DFT-PBEsol gives diffusion of N along the Σ11 (113)[1-10] symmetric tilt GB in fcc Ir (remark: the same calculation in r2SCAN missed its lab check) an energy of the substitutional N above the most stable state of N there of 0.90 eV and an energy of the interstitial N above the most stable state of N there of 0.00 eV.